Simulation summary

Crystal, Symmetry, Case, Functional, Remark, Result
YPdSn, P31m, "neutral Sn vacancy, 27-atom cell, from the pure elements", PBEsol, -, ΔE_f 2.69 eV
CaO6RaSbSc, F-43m, -, r2SCAN, -, effective mass of electrons 0.57 mₑ
Ca4PrB3O10, Cm, -, mBEEF, -, max. atomic spin moment m_s 1.907 Bohr magnetons
Al3MnSc3Si2, P31m, "neutral Sc vacancy defect (VSc), 27-atom supercell, referenced to the pure elements", PBEsol, not the ground state, ΔE_f 3.51 eV
ClCs3F2, P-3m1, -, HSE06, -, calculated band gap 6.28 eV
CrFeNi14, P4/mmm, "substitutional Pd on the Ni site (PdNi) (site 1 of 5), substitution level 1/28", PBEsol, -, ΔE_sub 0.26 eV
CuFe2Pd6, Fmmm, "(100) surface, 7.8 Å slab", PBEsol, -, mean nearest-neighbour distance 2.533 angstrom; slab thickness between the outermost nuclei 5.820 angstrom; minimum atomic pair distance r_min 2.502 angstrom
Ca3Gd4O9, R3, "substitutional In on the Ca site (InCa) (site 3 of 3), substitution level 1/6", PBEsol, doubtful, total spin moment m_s of the cell 56.12 Bohr magnetons; max. atomic spin moment m_s 6.845 Bohr magnetons